Simulation summary

According to r2SCAN, Sc4Mg5Zr4 (space group I4/m) has a local magnetic moment on Sc of 0.44 μ_B and a local magnetic moment on Zr of 0.05 μ_B.
At the r2SCAN+U level, Li4V2F9 (space group P-3c1) shows a local magnetic moment on V of 1.86 μ_B.
According to r2SCAN, Y6PuO12 (space group R-3) has a local magnetic moment on Pu of 2.05 μ_B.
According to r2SCAN, ZrNbFe4 (space group P-3m1) has a local magnetic moment on Zr of -0.64 μ_B and a local magnetic moment on Nb of -0.38 μ_B.
According to r2SCAN, MnAuZn6 (space group P4/mmm) has a local magnetic moment on Mn of 3.59 μ_B.
According to r2SCAN, ZrCoNi4 (space group F-43m) has a local magnetic moment on Zr of -0.15 μ_B, a local magnetic moment on Co of 1.85 μ_B and a local magnetic moment on Ni of 0.31 μ_B.
At the r2SCAN level, Li2USnSe4 (space group P2/m) shows a local magnetic moment on U of 2.02 μ_B.
At the r2SCAN level, Y2ScSi2 (space group P4/mbm) shows a local magnetic moment on Y of 0.06 μ_B and a local magnetic moment on Sc of 0.18 μ_B.
According to r2SCAN, Ni6Rh2Pt (space group C2/m) has a local magnetic moment on Rh of 0.86 μ_B and a local magnetic moment on Pt of 0.39 μ_B.
According to r2SCAN, Ba3LaPt2O9 (space group C2/c) has a local magnetic moment on Pt of 0.17 μ_B.
According to r2SCAN+U+rVV10, KSrMoCl6 (space group P-31c) has a local magnetic moment on Mo of 2.17 μ_B.
According to r2SCAN, Cs3Ca4F12 (space group Im-3m) has a local magnetic moment on F of 0.08 μ_B.
According to r2SCAN+U, Cs3NpF6 (space group C2/m) has a local magnetic moment on Np of 3.44 μ_B.
At the r2SCAN+U level, U2Pu3O10 (space group C2/m) shows a local magnetic moment on U of 1.56 μ_B.
According to r2SCAN+rVV10, SrScAs (space group I4/mmm) has a local magnetic moment on Sr of 0.05 μ_B and a local magnetic moment on Sc of 0.46 μ_B.
According to r2SCAN, Hf4CuC2S (space group P-6m2) has a local magnetic moment on Cu of 0.07 μ_B.